Computed values

1. ZB AsGa, O_As–Mg_Ga complex, charge 0, atom: Mg with 1 O at 2.00 Å and 3 As at 2.60 to 2.64 Å, part of the defect: PBEsol ΔSCF on r²SCAN geometries (remark: such values missed their lab check, which had only other elements; one k-point can split like atoms by about 0.3 eV; the frozen core may make Mg's shifts 10 to 20% too large) Mg 2p core-level binding energy shift relative to substitutional Mg on the Ga site in charge state -1 1.00 eV